Computed values

Within PBEsol ΔSCF on r2SCAN+rVV10 geometries, a C atom (in C11H24N3Zr; bonded to 3 H and N; one of 6 alike) of reacted ZrCp(NMe2)3 (turned into C11H24N3Zr (with H from the slab, on O)) on α-cristobalite SiO₂(101) surface with 4.9 single silanol groups per nm² (0.61 nm⁻² coverage) (remark: not checked against measurements; other products may be lower) is found to have a XPS chemical shift of C 1s relative to carbon bonded to 3 H and N in gaseous cyclopentadienyl tris(dimethylamino)zirconium of 0.36 eV.